Computed values

S substituting for Ru at the coincidence interface of RuAl(110) with Ti-terminated TiN(111), one solute atom per 1.64 nm², matched at 13:21 surface cells, rotated by 11.3°, TiN strained by 1.7% and -1.2% by PBEsol (remark: not checked against measurements; an idealized interface, with no sites tried inside the TiN) => solute segregation energy to the energetically preferred site from a substitutional site in bulk RuAl (negative if bound) -1.46 eV
ruthenium on the aluminum sublattice at the asymmetric Σ75 boundary between (3 -4 0) and (2 -11 10) grains of CsCl-type RuAl misoriented by 52.2°, areal antisite concentration of 5.99 nm⁻², lowest-energy geometry obtained by PBEsol (remark: not checked against measurements) => per-antisite average segregation energy relative to a bulk RuAl substitutional site (negative values favour segregation) -0.81 eV
Ti substituting for Al at the metastable form of the coincidence interface of RuAl(110) with O-terminated α-quartz SiO2(0001), substituting for Al 0.2 Å from the interface plane, one solute atom per 1.26 nm², matched at 10:6 surface cells, rotated by 0°, SiO2 strained by 1.1% and -1% by r2SCAN (remark: not checked against measurements; an idealized interface, with no sites tried inside the SiO2; the partner has distorted; the clean interface may be only metastable; may not be fully relaxed; the host has moments that may be an artifact; the interface was relaxed in a higher electronic state) => ΔE_seg from a substitutional site in bulk RuAl (negative = attractive) 0.16 eV